1. magnesium indium carbide (Mg₂InC) (P3m1, no. 156): r²SCAN ρ_calc 3.74 g/cm^3, energy above the convex hull of competing phases 49 meV per atom, atomization energy per atom 3.41 eV per atom, Fermi-level density of states 0.29 per eV per atom